DFT results

[PBEsol] triclinic Pb7S2Se2Te3 (P-1), (110) surface plane, 8.5 Å film: electron affinity (EA) = 3.93 eV
[PBEsol] tetragonal VMnGa (I4mm), (110) surface plane, 12.6 Å film: WF = 4.76 eV
[r2SCAN] monoclinic CrRh2Te4 (C2/m): net spin moment = 0.58 μ_B/atom
[v2-sregTM] tetragonal Cr2Co (I4/mmm), Mn dopant on a Co site (MnCo), 1 in 9: mean density of states in a window of roughly ±0.4 eV centred on EF = 0.896 states/eV per atom, spin polarization near EF = -5.96 %, largest atomic spin magnetic moment = 1.176 μ_B
[r2SCAN] monoclinic AgZnGaTe3 (Cm), Pb dopant on a Ga site (PbGa), 25% Pb: a-axis lattice constant = 14.72 angstrom, b lattice parameter = 4.438 angstrom, cell parameter along the c axis = 6.318 angstrom, ⟨d⟩ from the doped site to its 4 NNs = 2.989 angstrom, relative variation of the volume per atom = 3.471 %
[r2SCAN] monoclinic RuIr3Co (C2/m) (remark: doubtful): mean atomic volume = 13.6 Å³ per atom
[HSE06] La2AlSi (Pmc21), (010) surface, 18.2 Å film: WF = 3.37 eV
[PBEsol] CaMg5Ga2 (C2/m): mean density of states in a window of roughly ±0.4 eV centred on EF = 0.388 states/eV per atom